Computed values

Compound; Space group; System; lab value; Method; Result
Na2HgSiSe4; I-4; -; -; r2SCANh; "calculated minimum direct band gap 2.76 eV; calculated E_g^SOC 2.56 eV; calculated density 4.38 g/cm3; energy above the lowest-energy combination of other phases 25 meV per atom"
Pd3S2; R32; (10-11) face; -; r²SCAN; vacuum work function 4.90 eV
InAsSe; P-1; -; -; r2SCAN+rVV10; "calculated density 5.44 g/cm3; energy above the lowest-energy combination of other phases 33 meV per atom; cohesive energy per atom 3.23 eV atom⁻¹; DOS at the Fermi level 0.05 per eV per atom"
Al2Ge2O7; P2_1/c; -; -; r²SCAN; magnetic moment per atom 0.00 Bohr magnetons per atom
In8Sb7As; F-43m; -; -; r²SCAN; magnetic moment per atom 0.00 Bohr magnetons per atom
vacancy-ordered double perovskite cesium titanium(IV) chloride; -; -; density = 3.28 g/cm³ (298 K); r2SCAN+rVV10; "calculated density 3.34 g/cm3; energy above the lowest-energy combination of other phases -73 meV per atom; cohesive energy per atom 3.83 eV atom⁻¹"
MgNi2F6; P4_2/mnm; (110) face; -; r2SCAN+U; ionization potential 8.14 eV
kesterite Ag2ZnGeS4; I-4; -; -; HSE06 with spin-orbit coupling; "signed inversion gap at the HSE06 level (positive if normal, negative if inverted) 2.13 eV; HSE06+SOC band gap 2.13 eV; topological bandgap E_g,topo (HSE06) 0.00 eV"
InGaF6; R-3; -; -; HSE06; lattice thermal conductivity along the most conductive direction at 300 K from the Boltzmann transport equation with HSE06 4.87 W/(m K)
Cu2BeSiTe4; I-42m; -; -; phonons at Γ and the response to a field (r2SCAN+rVV10); "static dielectric constant ε_s (AMSET input) 11.9; effective polar optical phonon energy ħω_po 41 meV"
scandium digermanide; Cmcm; (021) face; -; LDA; vacuum work function 4.79 eV
Zr2As3Se; P4mm; -; -; r2SCAN, harmonic; "r2SCAN-calculated lowest optical vibrational frequency at Γ (minus sign for imaginary modes) 104 cm-1; highest Γ-point phonon frequency without LO-TO splitting (r2SCAN) 235 cm-1; min. cell-doubling phonon freq. (r2SCAN, imaginary as negative) 55 cm-1; r²SCAN minimum phonon frequency (negative if imaginary, otherwise set to 0) 0 cm-1; upper limit of the r2SCAN phonon spectrum 235 cm-1; phonon DOS centroid (r2SCAN) 163 cm-1"
scheelite-type silver(I) perrhenate; -; -; -; DD-r2SCANH with spin-orbit coupling; E_g^dir − E_g (DD-r2SCANH) 0.14 eV
MgHgSi2P4; I-4; -; -; HSE06 with spin-orbit coupling where it matters, at 300 K; hole density-of-states effective mass (HSE06) 1.19 m_e
NaPd2Te3; P-3m1; -; -; r²SCAN; magnetic moment per atom 0.00 Bohr magnetons per atom
Sr3Fe2O5; Immm; -; -; HSE06; calculated band gap E_g 2.07 eV